First-principles data

When hexagonal antiperovskite Ba<sub>3</sub>BiN (element: N, hole: whole) is calculated with r²SCAN, with a whole hole, the energy of the first inflection in the nitrogen K-edge XANES in the full core-hole (FCH) approximation is 396.0 eV, the energy of the first absorption maximum at the nitrogen K edge in the full-core-hole (FCH) approximation is 397.0 eV, the absorption cross-section at the first N K-edge peak with a full core hole is 1.194 Mb and the energy of the strongest N K-edge peak (full core hole) is 400.4 eV. We ran r²SCAN, with a whole hole on HfN<sub>6</sub>Ta<sub>3</sub> (space group P2<sub>1</sub>/m) (element: N, hole: whole) and found that its energy of the first inflection in the nitrogen K-edge XANES in the full core-hole (FCH) approximation is 396.8 eV, its energy of the first absorption maximum at the nitrogen K edge in the full-core-hole (FCH) approximation is 398.8 eV, its absorption cross-section at the first N K-edge peak with a full core hole is 1.044 Mb and its energy of the strongest N K-edge peak (full core hole) is 403.7 eV. We ran r²SCAN, with a whole hole on Hf<sub>5</sub>MoN<sub>6</sub> (space group C2/m) (element: N, hole: whole) and found that its energy of the first inflection in the nitrogen K-edge XANES in the full core-hole (FCH) approximation is 398.0 eV, its energy of the first absorption maximum at the nitrogen K edge in the full-core-hole (FCH) approximation is 399.8 eV, its absorption cross-section at the first N K-edge peak with a full core hole is 1.490 Mb and its energy of the strongest N K-edge peak (full core hole) is 399.8 eV. When ordered Hf<sub>0.25</sub>Ti<sub>0.75</sub>N (space group Cmmm) (element: N, hole: whole) is calculated with r²SCAN, with a whole hole, the energy of the first inflection in the nitrogen K-edge XANES in the full core-hole (FCH) approximation is 397.5 eV, the energy of the first absorption maximum at the nitrogen K edge in the full-core-hole (FCH) approximation is 399.0 eV, the absorption cross-section at the first N K-edge peak with a full core hole is 1.321 Mb and the energy of the strongest N K-edge peak (full core hole) is 400.7 eV.